Simulation summary

Calculations on a surface Zn atom (bonded to 4 O; 1.3 Å below the adsorbate-free surface's top heavy atom; one of 2 alike) beside the adsorbed product of the step O-ZnMe* + H2O → O-Zn(OH)* + CH4 (earlier: ZnMe2 binds at O-H and loses Me as CH4) on hydroxylated (0001) slab of wurtzite ZnO (bridging OH: 5.6 nm⁻²) (coverage 0.92 per nm²) with PBEsol ΔSCF on r2SCAN+rVV10 geometries (remark: its lab check passed, but had no case like this; the slab has an unscreened polarization field; the slab's own field lowers the top's lines by roughly 0.2 eV against the substrate's; its calibration, in a metal, may not carry over; the product may have lower forms) yield a Zn 2p3/2 binding energy (referenced to the vacuum level of the adsorbate-free surface, calibrated to one measured line) of 1024.36 eV.